Calculated properties

L10 AuAg in No. 123, +1.5% uniaxial strain parallel to [100]
functional: DFT (PBE)
calculated band-gap energy: 0.00 eV

rock-salt CaTe in No. 225
functional: revPBE
calculated Eg^dir: 2.696 eV

orthorhombic LiLa4AgO8 in No. 65
functional: SevenNet-0+D3(BJ) (machine-learned potential)
V/N: 13.8 Å³/atom

monoclinic Cs2AgCuO2 in No. 12
functional: MACE-MPA-0 (machine-learned potential)
lowest optical-branch frequency at the BZ center (negative for an imaginary mode): 32.73 cm^-1

tetragonal CoNiSi4 in No. 123, +1% isotropic strain within the (001) plane
functional: DFT (PBE)
density of electronic states g(E) within roughly 0.2 eV on either side of the Fermi level: 0.198 states/eV per atom
elastic strain energy: 1.396 meV/atom
average in-plane stress (tensile positive): 1.941 GPa

InGa7Se8 in P3m1, +2.4% shear strain between [1-100] and [0001]
functional: HSE06@PBE
calculated band-gap energy: 1.52 eV

FePtNi3 in I4mm
functional: EAM (force field)
bulk modulus: 164 GPa

wurtzite GaN in No. 186, +1.5% isotropic strain within the (11-20) plane
functional: PET-MAD-S 1.6 (machine-learned potential)
lowest optical-branch frequency at the BZ center (negative for an imaginary mode): 140.4 cm^-1

cubic In4PN3 in No. 215
functional: PET-OMAD-S (machine-learned potential)
polycrystalline shear modulus in the Voigt-Reuss-Hill approximation: 38.64 GPa
VRH-averaged elastic modulus E: 103.5 GPa
C11: 141.2 GPa
C12: 90.21 GPa
C44: 51.06 GPa
Poisson's ratio (Voigt–Reuss–Hill average): 0.339

ScAlN2 in P4/mmm, +2.4% biaxial strain in the (100) plane, other dimensions held
functional: HSE06 hybrid DFT
calculated Eg^dir: 1.811 eV

L12 Cu3Pt
functional: DFT (PBEsol)
lowest optical-branch frequency at the BZ center (negative for an imaginary mode): 143.7 cm^-1

trigonal FeNi5 in No. 164
functional: DFT (PBE)
net magnetic moment μ: 0.95 μB/atom

2H-GaAs
functional: r2SCAN meta-GGA
calculated Eg^dir: 0.965 eV
observed: GaAs (F-43m): band gap 1.42 eV (300 K, bulk)

trigonal PdNi2 in No. 164, +2% uniaxial strain parallel to [0001]
functional: DFT (PBEsol)
remark: doubtful
spin polarisation in the vicinity of the Fermi level: -76.58 %

Dy2Hf2O7 pyrochlore, +1.5% uniaxial strain parallel to [110]
functional: DFT (PBEsol)
maximum local spin moment: 4.816 Bohr magnetons
uniaxial normal stress (compression negative): 3.767 GPa

cubic Ca3Ag8 in No. 229
functional: DFT (PBEsol)
V/N: 21.3 Å³/atom